formula; symmetry; case; method; remark; result
Mo5Al2C2N; R-3m; -; DFT (LDA); -; DOS near EF (about ±0.2 eV) 0.818 states/eV per atom
TiSiP; P4/nmm; -; OFR2; -; DOS near EF (about ±0.2 eV) 0.351 states/eV per atom
Lu3RuGa2Zn3; P-62m; -; DFT-r2SCAN; -; "DOS near EF (about ±0.2 eV) 0.807 states/eV per atom; Voigt–Reuss–Hill shear modulus 38.62 GPa; Young's modulus E in the Hill approximation 101.5 GPa; second-order elastic constant C11 134.3 GPa; second-order elastic constant C12 58.62 GPa; second-order elastic constant C13 79.95 GPa"
Ge3Si4C3; Cm; (100) plane strained biaxially by +1.5%, remaining dimensions unchanged; AM05; -; DOS near EF (about ±0.2 eV) 0.095 states/eV per atom
ReNi4Pd2Zn; P-4m2; -; DFT-r2SCAN; -; DOS near EF (about ±0.2 eV) 0.765 states/eV per atom
tetragonal MoB; -; [001] axis strained uniaxially by +3%; vdW-DF2; -; "DOS near EF (about ±0.2 eV) 0.405 states/eV per atom; elastic strain energy 10.26 meV per atom; uniaxial normal stress (compression negative) 9.678 GPa"
Sm4SbSe3; I4/mmm; -1% biaxial strain in the (001) plane; DFT-HSE06; doubtful: the cells may be in different spin or electronic states, so their differences needn't come from the stated change; "DOS near EF (about ±0.2 eV) 0.498 states/eV per atom; spin polarization near EF 99.05 %; max. atomic spin moment ms 5.802 Bohr magnetons"
Nb2Au; C2/m; -; DFT-r2SCAN; -; "DOS near EF (about ±0.2 eV) 0.865 states/eV per atom; Voigt–Reuss–Hill shear modulus 52.26 GPa; Young's modulus E in the Hill approximation 142.6 GPa; Poisson's ratio (Voigt–Reuss–Hill average) 0.365; isotropic aggregate VP 4.543 km/s; transverse wave speed cT in a polycrystalline solid 2.097 km/s"
Pt2PbGa2; P6_3/mmc; -; r²SCAN+rVV10; -; DOS near EF (about ±0.2 eV) 0.323 states/eV per atom
V2MoO6; P-31m; (0001) in-plane biaxial strain of +1.2%; DFT-PBEsol; -; "DOS near EF (about ±0.2 eV) 0.450 states/eV per atom; spin polarization near EF 46.74 %; max. atomic spin moment ms 1.329 Bohr magnetons; elastic strain energy 2.708 meV per atom; mean in-plane stress σ∥ (positive = tensile) 4.017 GPa"
Mg3TiRh4; P4/mmm; +3.6% uniaxial strain along [001]; LAK; -; DOS near EF (about ±0.2 eV) 0.348 states/eV per atom
ZrW2NbC4; C2/m; -; LAK; -; DOS near EF (about ±0.2 eV) 0.237 states/eV per atom
Hf4Fe3Rh; Pmmm; -; PBEsol+SOC; -; "DOS near EF (about ±0.2 eV) 0.657 states/eV per atom; max. atomic spin moment ms 0.481 Bohr magnetons; largest absolute orbital contribution to an atom's magnetic moment 0.010 Bohr magnetons"
Nb8Cu; I4/mmm; -; HISS; -; DOS near EF (about ±0.2 eV) 0.838 states/eV per atom
TiNb6Al; Amm2; -; DFT-PBEsol; -; DOS near EF (about ±0.2 eV) 1.057 states/eV per atom
YHg2Al2; I4/mmm; in the YAu2Al2 lattice; GAM; doubtful: it relaxed to a cell whose proportions differ from the given one's by over 8%; DOS near EF (about ±0.2 eV) 0.406 states/eV per atom